First-principles data

Crystal & Space group & Functional & Lowest direct band-to-band transition energy minus band gap in DD-r2SCANH [eV] \\
\hline
Ra$_2$GaTaO$_6$ & Fm$\bar{3}$m & DD-r2SCANH with spin-orbit coupling & 0.00 \\
SrSO$_4$·H$_2$O & C2/c & DD-r2SCANH with spin-orbit coupling & 0.00 \\
Sc$_3$SeI$_7$ & P3m1 & DD-r2SCANH with spin-orbit coupling & 0.01 \\
Rb$_2$ScCl$_5$ & P4/mmm & DD-r2SCANH with spin-orbit coupling & 0.06 \\
Os$_3$As$_2$P$_4$ & Pnnm & DD-r2SCANH with spin-orbit coupling & 0.32 \\
BaSiB$_2$O$_6$ & P2$_1$/c & DD-r2SCANH with spin-orbit coupling & 0.01 \\
Rb2AgAuC4 & I4/mmm & DD-r2SCANH with spin-orbit coupling & 0.15 \\
Li(NH3)Cl & P21 & DD-r2SCANH & 0.00 \\
chalcopyrite silver aluminium sulfide & - & DD-r2SCANH with spin-orbit coupling & 0.02 \\
RaAl$_2$Se$_4$ & I422 & DD-r2SCANH with spin-orbit coupling & 0.00 \\
w-boron nitride & - & DD-r2SCANH & 3.50 \\
cubic barium fluoride & Fm$\bar{3}$m & DD-r2SCANH with spin-orbit coupling & 0.11 \\
sodium hexafluoroantimonate(V) & R$\bar{3}$ & DD-r2SCANH with spin-orbit coupling & 0.02 \\
CsAlF$_3$ & Fm$\bar{3}$m & DD-r2SCANH with spin-orbit coupling & 0.26 \\
LaHS & P6$_3$/mmc & DD-r2SCANH with spin-orbit coupling & 0.02 \\
double perovskite Ba$_2$CaTeO$_6$ & - & DD-r2SCANH with spin-orbit coupling & 0.00 \\